Computed values

- K4Nb6O17 (Pna21): PBE ΔEf -2.6 eV/atom
- gadolinium manganite (GdMnO3) (Pnma, #62): optB86b-vdW ΔEf -2.8 eV/atom